Calculated properties

1. trigonal AgCoIrF6 (space group P-31c, trigonal): r²SCAN+U electron effective mass 0.56 m_e
2. SnSiO3 (space group R-3): r²SCAN+rVV10 electron effective mass 0.90 m_e
3. tetragonal Rb2CdSiTe4 (space group I-42m, tetragonal): r²SCAN+rVV10 electron effective mass 0.38 m_e
4. monoclinic SnWF6 (space group C2/c, monoclinic): r²SCAN+U electron effective mass 6.20 m_e